polar orthorhombic (Pca21) ZrO2 with Ce on 12.5% of the cation sites, with the dopants clustered on neighbouring sites, stress-free, Zr28Ce4O64 cell, uniform polarization reversal through the tetragonal structure by DFT (LDA) (remark: the same calculation in r2SCAN+rVV10 missed its lab check; real films switch at far lower fields) -> intrinsic coercive field from the maximum slope of the switching path, forward 7.2 MV/cm, Ec (intrinsic, max. path slope, backward) 7.2 MV/cm
wurtzite GaN with Gd on 16.7% of the cation sites, (0001) film at -1% biaxial strain, one quasi-random Ga40Gd8N48 cell, uniform polarization reversal through the layered hexagonal structure by DFT (PBEsol) (remark: the same calculation in r2SCAN+rVV10 missed its lab check; real films switch at far lower fields) -> intrinsic coercive field from the maximum slope of the switching path, forward 39.2 MV/cm, Ec (intrinsic, max. path slope, backward) 38.3 MV/cm
wurtzite Zn0.67Mg0.33O with Ga on 12.5% of the cation sites and compensating vacancies on 6.25% of the cation sites, stress-free, one quasi-random Zn23Mg16Ga6O48 cell, uniform polarization reversal through the layered hexagonal structure by DFT (r2SCAN) (remark: the same calculation in r2SCAN+rVV10 missed its lab check; real films switch at far lower fields) -> intrinsic coercive field from the maximum slope of the switching path, forward 8.2 MV/cm, Ec (intrinsic, max. path slope, backward) 6.3 MV/cm
Ga/F co-substituted polar orthorhombic Hf₀.₅Zr₀.₅O₂, Ga at 6.25% of the cation sublattice and F at 3.12% of the anion sublattice, stress-free, one quasi-random Hf15Zr15Ga2O62F2 cell, uniform polarization reversal with the polar and spacer layers swapping roles by DFT (r2SCAN) (remark: the same calculation in r2SCAN+rVV10 missed its lab check; another path to the same state is lower; real films switch at far lower fields) -> intrinsic coercive field from the maximum slope of the switching path, forward 12.3 MV/cm, Ec (intrinsic, max. path slope, backward) 7.1 MV/cm
noncentrosymmetric orthorhombic Pca2₁ polymorph of ZrO₂, (001) film at 0% biaxial strain, uniform polarization reversal through the tetragonal structure by DFT (LDA) (remark: the same calculation in r2SCAN+rVV10 missed its lab check; real films switch at far lower fields) -> intrinsic coercive field from the maximum slope of the switching path, forward 11.1 MV/cm, Ec (intrinsic, max. path slope, backward) 11.7 MV/cm
ZrO₂ (polar orthorhombic Pca2₁) doped with Ba on 3.12% of the cation sublattice and charge-balanced by vacancies on 1.56% of O sites, (111) film at +1% biaxial strain, one quasi-random Zr31BaO63 cell, uniform polarization reversal with the polar and spacer layers swapping roles by DFT (PBEsol) (remark: the same calculation in r2SCAN+rVV10 missed its lab check; real films switch at far lower fields) -> intrinsic coercive field from the maximum slope of the switching path, forward 8.2 MV/cm, Ec (intrinsic, max. path slope, backward) 7.7 MV/cm
GaN (wurtzite, P6_3mc), (0001) film at +3% biaxial strain, uniform polarization reversal through the layered hexagonal structure by DFT (PBEsol) (remark: the same calculation in r2SCAN+rVV10 missed its lab check; real films switch at far lower fields) -> intrinsic coercive field from the maximum slope of the switching path, forward 33.3 MV/cm, Ec (intrinsic, max. path slope, backward) 33.3 MV/cm
polar orthorhombic (Pca21) HfO2 with Lu on 6.25% of the cation sites and compensating vacancies on 1.56% of the O sites, stress-free, one quasi-random Hf30Lu2O63 cell, uniform polarization reversal through the tetragonal structure by DFT (r2SCAN) (remark: the same calculation in r2SCAN+rVV10 missed its lab check; the tetragonal structure is distorted; real films switch at far lower fields) -> intrinsic coercive field from the maximum slope of the switching path, forward 17.1 MV/cm, Ec (intrinsic, max. path slope, backward) 13.8 MV/cm
polar orthorhombic (Pca21) Hf0.5Zr0.5O2 with La on 6.25% of the cation sites and compensating vacancies on 1.56% of the O sites, (001) film at -3% biaxial strain, one quasi-random Hf15Zr15La2O63 cell, uniform polarization reversal with the polar and spacer layers swapping roles by DFT (PBEsol) (remark: the same calculation in r2SCAN+rVV10 missed its lab check; real films switch at far lower fields) -> intrinsic coercive field from the maximum slope of the switching path, forward 10.7 MV/cm, Ec (intrinsic, max. path slope, backward) 4.4 MV/cm
polar orthorhombic (Pca21) Hf₀.₅Zr₀.₅O₂ with Ti on 6.25% of the cation sites, (111) film at +2% biaxial strain, one quasi-random Hf15Zr15Ti2O64 cell, uniform polarization reversal with oxygen crossing the cation planes, through Pbcm by DFT (LDA) (remark: the same calculation in r2SCAN+rVV10 missed its lab check; real films switch at far lower fields) -> intrinsic coercive field from the maximum slope of the switching path, forward 15.8 MV/cm, Ec (intrinsic, max. path slope, backward) 17.5 MV/cm
wurtzite AlN co-doped with Zn (8.33% of cation sites) and Si (8.33% of cation sites), (0001) film at -3% biaxial strain, one quasi-random Al40Zn4Si4N48 cell, uniform polarization reversal through the layered hexagonal structure by DFT (r2SCAN) (remark: the same calculation in r2SCAN+rVV10 missed its lab check; real films switch at far lower fields) -> intrinsic coercive field from the maximum slope of the switching path, forward 56.2 MV/cm, Ec (intrinsic, max. path slope, backward) 57.7 MV/cm
ZrO₂ (polar orthorhombic Pca2₁) doped with Ca on 3.12% of the cation sublattice and charge-balanced by vacancies on 1.56% of O sites, (001) film at -3% biaxial strain, one quasi-random Zr31CaO63 cell, uniform polarization reversal through the tetragonal structure by DFT (LDA) (remark: the same calculation in r2SCAN+rVV10 missed its lab check; real films switch at far lower fields) -> intrinsic coercive field from the maximum slope of the switching path, forward 11.3 MV/cm, Ec (intrinsic, max. path slope, backward) 10.9 MV/cm